GGA-PBEsol gives Hf2ZrTiO8 (P2) (+2% biaxial strain in the (001) plane, other dimensions held) (remark: doubtful) an energy relative to the unstrained cell of 14.16 meV/atom.

SevenNet-0 (machine-learned potential) predicts that RuCo2Ni2Si10 (R-3m) (+2% biaxial strain in the (0001) plane, other dimensions held) has an energy relative to the unstrained cell of 10.55 meV/atom and a mean in-plane stress, positive in tension of 5.926 GPa.